- one adsorbed Ir atom on a (111)-oriented Rh substrate compressed by 3% along both in-plane directions: PBEsol (remark: functionals disagree on its spin) shortest distance to an Rh atom at the transition state of the lowest-barrier hop 2.38 Å, height above the topmost atom of the clean surface at the saddle point of the lowest-barrier hop 1.92 Å, QTAIM (Bader) charge at the saddle point of the lowest-barrier hop -0.11 e, unsigned Hirshfeld spin moment of the adatom in the transition state for the easiest hop 0.00 Bohr magnetons